Calculated properties

reaction Ti(CH3)2Cp2* → Ti(CH3)2(Cp)* + (Cp)* on Si-terminated C54-TiSi2(111) precovered with 8.8 Cl per nm², 1.82 nm² surface supercell by harmonic transition-state theory on optB88-vdW//rev-vdW-DF2 (remark: the same calculation in rev-vdW-DF2 missed its lab check on clean surfaces' barriers; the surface itself rearranges; the layer rearranges into a lower form than its reference; the barrier may be far too high, as the path may not begin at the reactant's lowest pose; counts from the reactant's rearranged layer; the top may be too high, as its layer is in a higher form than the reactant's; may include a further rebuilding of the surface; a lower path may have been missed; only an estimate, as no saddle converged; may be too fast, as any rise to the separated fragments isn't counted) => log10 of the forward rate constant in s⁻¹ at 200 °C -8.4, log10 of the forward rate constant in s⁻¹ at 300 °C -4.6, log10 of the forward rate constant in s⁻¹ at 400 °C -2.0
amorphous multicomponent oxide with In, Ga and Zn cations in a mole ratio of 2:1:3, O atom (bonded to 2 In, 1 Ga and 2 Zn; 3.19 Å from the defect) at an O vacancy with one H 2.6 Å away (charge -1; as H on metal; the missing O was bonded to 3 In and 1 Zn; the metals nearest to the vacant site are In at 1.8 Å, Zn at 2.3 Å, In at 2.3 Å, In at 2.6 Å and Zn at 2.8 Å) by DFT-r2SCAN (remark: such values missed their lab check; a learned potential made the glass; it may ionize in a larger cell; metals trap two of the electrons, and in HSE06 such forms are almost never as stable as charge +1) => NQCC C_Q for ¹⁷O 1.34 MHz, asymmetry parameter η of the electric field gradient tensor 0.47
Sn-doped 2H-MoSe2 (P63/mmc) with 4.17% of Mo sites substituted (6.7×10²⁰ cm⁻³), layered bulk crystal, periodic neutral dopants, pristine r2SCAN+rVV10 cell, no SOC by TASK on r2SCAN+rVV10 geometries (remark: not checked against measurements) => calculated doping-induced band gap change between the host-like band edges 0.063 eV
adsorbate-free cubic-phase TaN(100) with structural distortion, surface Ta atom (bonded to 5 N and H, and to C of the adsorbate; 0.7 Å below the adsorbate-free surface's top heavy atom; one of 2 alike) beside intact adsorbed InMe3, coverage = 0.65/nm2 by PBEsol ΔSCF on r2SCAN+rVV10 geometries (remark: its lab check passed, but had no case like this; the thin slab distorts; the surface is metastable, as it has a lower form; the slab is probably too thin, so it may be 0.4 eV off; at best metastable, as a reacted form is lower) => Ta 4f7/2 chemical shift referenced to the substrate's own Ta 4f7/2 line -0.08 eV
reaction Ni(dmap)2* + H* → Ni(dmap)* + Hdmap* on Al-terminated Ni2Al3(10-11), Hdmap: 1-dimethylamino-2-propanol, dmap: 1-dimethylamino-2-propoxide by rev-vdW-DF2 (remark: this method missed its lab check; the barrier may be far too high, as the path may not begin at the reactant's lowest pose; an earlier saddle may be higher) => activation energy Ea (reference: reactants adsorbed separately) 1.86 eV
anatase-phase TiO2 in which 1 Y and 1 V replace Ti atoms in a cell of 16 formula units, most stable of the configurations tested, unstressed, P1 space group by HSE06 on r2SCAN+rVV10 geometries (remark: not checked against measurements) => calculated VBM–CBM gap 3.49 eV
surface formed by adsorbing HCl on bare rutile GeO2(110) at an areal density of 0.9 nm⁻², surface unit cell of 1.07 nm² by r2SCAN+rVV10 (remark: sensitive to the slab's thickness) => Q_Bader (mean) of added Cl bound to 1 Ge -0.57 e, average Cl–Ge distance for added Cl with 1 bonded Ge neighbours 2.233 angstrom
a-InZnO (In:Zn = 1:2), Zn atom (with a share of the trapped electrons; neighbours O at 1.94, 1.97 and 2.12 Å; nearest metal In at 2.64 Å; 4.17 Å from the defect) at interstitial H (charge -1; as a hydroxyl; nearest metals Zn at 2.2 Å, Zn at 2.4 Å, Zn at 2.5 Å, In at 2.7 Å and In at 2.7 Å) by LAK on r2SCAN geometries (remark: such values missed their lab check; a learned potential made the glass; metals trap two of the electrons, and in HSE06 such forms are almost never as stable as charge +1; includes a lasting rearrangement of the glass) => ⁶⁷Zn NMR quadrupolar coupling parameter C_Q 22.9 MHz, asymmetry parameter η of the electric field gradient tensor 0.36
B2H6 bound to hydroxylated bixbyite-phase In2O3(111), areal density of bridging OH 3.4/nm², molecular adsorption, coverage 0.56 nm⁻² by r2SCAN+rVV10 (remark: at best metastable, as a reacted form is lower in r2SCAN+rVV10) => surface deformation energy 0.02 eV, energy cost of distorting the adsorbate from its free geometry to its adsorbed geometry 0.01 eV, E_int between the deformed adsorbate and surface -0.52 eV, nonlocal vdW term of the adsorption energy -0.23 eV
heavily doped GaSb (F-43m) with 3.12% substitution of Ga by Mg ([Mg] = 5.5×10²⁰ cm⁻³), ordered neutral dopants, r2SCAN+rVV10 lattice parameters of the pristine host, spin-orbit coupling neglected by LAK on r2SCAN geometries (remark: the same calculation in HSE06 missed its lab check) => absorption-edge blueshift of the pristine host in the rigid-band approximation (RBA) at equivalent hole doping 0.471 eV, Drude effective mass for an equal density of holes in the rigid bands of the undoped host 0.325 m_e, unscreened Drude plasma frequency of the pure host with equivalent rigid-band hole doping 1.53 eV
HfN (Fm-3m), C trapped at a vacancy of Hf by DFT-r2SCAN (remark: not checked against measurements) => log10 of the vacancy-to-host-atom ratio at which half of the carbon is trapped at 100 °C -8.7, log10 of the vacancy-to-host-atom ratio at which half of the carbon is trapped at 400 °C -4.7, log10 of the vacancy-to-host-atom ratio at which half of the carbon is trapped at 800 °C -2.9
amorphous multicomponent oxide with In, Ga and Zn cations in a mole ratio of 1:3:6, O atom (bonded to 1 Ga and 3 Zn; 3.52 Å from the defect) at interstitial H (charge -1; as a hydroxyl; nearest metals Zn at 2.5 Å, Ga at 2.5 Å, Zn at 2.5 Å, Ga at 2.7 Å and Zn at 3.0 Å) by LAK on r2SCAN geometries (remark: such values missed their lab check; a learned potential made the glass; metals trap two of the electrons, and in HSE06 such forms are almost never as stable as charge +1; includes a lasting rearrangement of the glass) => NQCC C_Q for ¹⁷O 1.50 MHz
clean (2 × 1) Si(001) surface, band of the Ge-O stretch of OH bonded to Ge (one mode per cell) at the reacting site after the step H2O(g) → OH* + H* (at neighbouring atoms of two dimers in one row (bare Ge and bare Ge)), 2.4 nm² supercell by r2SCAN+rVV10 (remark: not checked against measurements; the product may have lower forms) => IR intensity per cell with the field normal to the surface 26 km/mol
an O vacancy with added H near the interface of monoclinic HfO2(001) on amorphous SiO2, 0.6 Å into the amorphous SiO2 from interface 1 by HISS (remark: one site in one model; its rebonding leaves an atom further out short of a bond; the same calculation in HSE06 missed its lab check) => thermodynamic transition level ε(+1/-1) referenced to the valence band maximum of monoclinic HfO2 5.54 eV
cubic nickel (Ni) (Fm-3m), under [211] uniaxial tensile stress by DFT-PBEsol => deformation energy ΔE at 1% strain in tension 1.0 meV/atom, deformation energy ΔE at 2.5% strain in tension 5.9 meV/atom, deformation energy ΔE at 5% strain in tension 21.7 meV/atom, deformation energy ΔE at 7.5% strain in tension 45.6 meV/atom
SiO2 (amorphous, 4.1 surface OH per nm²), Si atom (in CH5OSi; bonded to H, O and C, and to O of the surface) of the adsorbed product of the step O-SiHMe(OEt)* + H2O → O-SiHMe(OH)* + EtOH (earlier: SiHMe(OEt)2 binds at O-H and loses OEt as EtOH), coverage = 0.69/nm2 by r2SCAN ΔSCF on r2SCAN+rVV10 geometries (remark: not checked against measurements; one small patch, and a learned potential made the glass; the surface is metastable, as it has a lower form; the product may have lower forms) => core-level Si 2p3/2 binding-energy shift (relative to Si bonded to H, 2 O and C in gaseous SiHMe(OEt)2) 0.73 eV, initial-state part of the Si 2p3/2 shift (relative to Si bonded to H, 2 O and C in gaseous SiHMe(OEt)2) 1.21 eV, final-state (screening) part of the Si 2p3/2 shift (relative to Si bonded to H, 2 O and C in gaseous SiHMe(OEt)2) -0.48 eV
reaction Mo(PhEt)2* + O* → Mo(cyclo[C(CHCH3)CHCHCHCHCH])(PhEt)* + OH* on Mo(111), PhEt: ethylbenzene by rev-vdW-DF2 (remark: this method puts whole depositions too far uphill; an adsorbate's ring lies on the surface, and has nearly left its metal) => ΔEr (each adsorbed species calculated separately) -2.72 eV
adsorbed Al(CH3)ClI on the Al-terminated ZrAl3(110) slab in the D0₂₃ structure by rev-vdW-DF2 (remark: this method missed its lab check on binding energies; some starts fell apart, so it may be short-lived) => free energy of adsorption with harmonic vibrational contributions at 200 °C and 10 Pa -0.66 eV, free energy of adsorption with harmonic vibrational contributions at 300 °C and 10 Pa -0.39 eV, free energy of adsorption with harmonic vibrational contributions at 400 °C and 10 Pa -0.12 eV
AlN(10-10) with each surface Al terminated by one F and each surface N by one H, etch step *NH + HCl(g) → Cl (on 1 Al) + *NH-H (HCl splitting its H-Cl bond), 0.93 nm² supercell by transition-state theory on rev-vdW-DF2//r2SCAN+rVV10 (remark: not checked against measurements) => decadic logarithm of the barrier-crossing frequency per vacant site in s⁻¹ from the gas at 1 Torr and 25 °C -28.7, decadic logarithm of the barrier-crossing frequency per vacant site in s⁻¹ from the gas at 1 Torr and 250 °C -15.5, decadic logarithm of the barrier-crossing frequency per vacant site in s⁻¹ from the gas at 1 Torr and 600 °C -8.5, base-10 logarithm of the first-order rate constant in s⁻¹ for reaction of the adsorbed reactant at 25 °C -25.1, base-10 logarithm of the first-order rate constant in s⁻¹ for reaction of the adsorbed reactant at 250 °C -9.6, base-10 logarithm of the first-order rate constant in s⁻¹ for reaction of the adsorbed reactant at 600 °C -1.4
hydroxylated α-Al2O3(0001) slab bearing 15.3 bridging OH per square nanometer of surface, band of the O-H stretch of hydrogen-bonded OH bonded to two Al (the higher in wavenumber of 2 such; 2 modes per cell) at the reacting site after the step O-H* + MoOCl4 → O-MoOCl3* + HCl, 1.4 nm² supercell by r2SCAN+rVV10 (remark: not checked against measurements; the product may have lower forms) => IR intensity per cell with the field normal to the surface 100 km/mol
solid W(C5H4tBu)2Cl2, molecular crystal, space group P21, hypothetical packing copied from the Mo analogue by rev-vdW-DF2 (remark: this method missed its lab check on differences between like compounds) => zero-point energy change on sublimation -3.4 kJ/mol
a single Cr adatom at a B step (with a triangular microfacet) of Pd(111) by transition-state theory on PBEsol (remark: the same calculation in r2SCAN+rVV10 missed its lab check on barriers; the adatom is metastable, as it's lower once it enters or rearranges the surface; only a scale, as the barrier is under 3 kT) => terrace site-to-site jump frequency per path at 100 °C 1.8e+11 s⁻¹, terrace site-to-site jump frequency per path at 250 °C 3.7e+11 s⁻¹, terrace site-to-site jump frequency per path at 400 °C 5.6e+11 s⁻¹
gaseous HfCp, name: (cyclopentadienyl)hafnium by binary-encounter-Bethe (BEB) theory on G0W0 levels//ωB97X-D3(BJ) (remark: not checked against measurements) => total ionization cross section at an incident electron energy of 8 eV 1.66 Å², total ionization cross section at an incident electron energy of 10 eV 3.36 Å², total ionization cross section at an incident electron energy of 12 eV 5.16 Å², total ionization cross section at an incident electron energy of 15 eV 7.55 Å², total ionization cross section at an incident electron energy of 20 eV 11.2 Å², total ionization cross section at an incident electron energy of 30 eV 15.8 Å²
SiO2 on Si0.5Ge0.5(001) strained to Si, Si dangling bond (backed by two Si and one Ge, a centre of the Pb family) near the interface, 0.9 Å into the Si0.5Ge0.5 from interface 1, total charge 0, reaction: Si-H + H′2 → Si-H′ + HH′ by HISS (remark: one path at one site in one model; the same calculation in HSE06 missed its lab check) => E(initial) w.r.t. isolated passivated site (q = 0) + gas-phase H2 0.11 eV, E(TS) w.r.t. isolated passivated site (q = 0) + gas-phase H2 2.80 eV